Simulation summary

Sc₃SbTe₃ [I4₁32], fluorine interstitial (Fᵢ) / r2SCAN+rVV10 / binding energy of a single interstitial F atom: 2.72 eV / ΔV on adding one F atom: 21.0 Å3 / F-induced change in net cell magnetic moment (one atom added): 0.00 Bohr magnetons
SrGeSe₂ [P2₁/c] / r²SCAN / ε∞ (r2SCAN): 6.81
SmRhBi [Pnma], (101) surface / r²SCAN / surface energy γ: 0.95 J/m^2
Gd2Mn2O7 [Fd-3m] / HSE06 / calculated Eg: 2.48 eV